First-principles data

crystal; symmetry; system; theory; result
Cd4ZnHgSe5Te; #8; +1.5% [001] uniaxial strain; HSE06; "d_max from Hg to its first coordination shell 2.785 Å; average transverse strain -0.547 %"
Pb2ZnHgTe4; #10; pressurized to 3 GPa; r²SCAN; "d_max from Hg to its first coordination shell 3.014 Å; relative volume variation -5.412 %"